First-principles data

* Hf2VMn3 in P63/mmc, no. 194: r2SCAN G-modulus 70 GPa, modulus of elasticity in tension 166 GPa
* SiB2CS2 in R-3m, no. 166: r2SCAN+rVV10 G-modulus 57 GPa, modulus of elasticity in tension 136 GPa
* alpha-P3N5 in C2/c, no. 15: r2SCAN G-modulus 93 GPa, modulus of elasticity in tension 231 GPa
* Zn2SnGeP4 in I-4: r2SCAN G-modulus 49 GPa, modulus of elasticity in tension 121 GPa
* Fe3(PO4)(OH)6·3H2O in R3m, no. 160: r2SCAN+U+rVV10 G-modulus 35 GPa, modulus of elasticity in tension 88 GPa
* CsH in Pm-3m, no. 221: r2SCAN+rVV10 G-modulus 12 GPa, modulus of elasticity in tension 29 GPa
* Bi2RuO6 in C2/c, no. 15: r2SCAN G-modulus 51 GPa, modulus of elasticity in tension 129 GPa
* FeTaO4 in I41md, no. 109: r2SCAN+U G-modulus 104 GPa, modulus of elasticity in tension 271 GPa
* TiCrGe in Pnma: r2SCAN G-modulus 79 GPa, modulus of elasticity in tension 194 GPa
* MgInGaO4 in R3m: r2SCAN G-modulus 67 GPa, modulus of elasticity in tension 177 GPa
* ScSbO4 in Cmmm, no. 65: r2SCAN G-modulus 100 GPa, modulus of elasticity in tension 256 GPa
* Ta4C3 in R-3m, no. 166: r2SCAN G-modulus 186 GPa, modulus of elasticity in tension 462 GPa
* ZrReB3 in Cmcm: r2SCAN G-modulus 215 GPa, modulus of elasticity in tension 515 GPa
* CrSbSe3 in Pnma: r2SCAN+rVV10 G-modulus 25 GPa, modulus of elasticity in tension 63 GPa
* Ru3O8 in Cmmm, no. 65: r2SCAN G-modulus 58 GPa, modulus of elasticity in tension 156 GPa
* HfNbFe3Rh in P63mc, no. 186: r2SCAN G-modulus 70 GPa, modulus of elasticity in tension 185 GPa